Calculated properties

| Formula | System | Functional | Remark | Average reaction energy per molecule [eV] |
|---|---|---|---|---|
| OH-terminated amorphous HfO2 (6.7 OH nm⁻²) | full inhibitor layer of benzoic acid (bound by PhCOOH + OH* → C7H5O2* + H2O), 1.19 nm² cell, 5.0 molecules per nm² | ωB97M-V//r²SCAN+rVV10 | r2SCAN+rVV10 missed its lab check on layers' densities and losses; one patch of a glass that a learned potential made | -0.74 |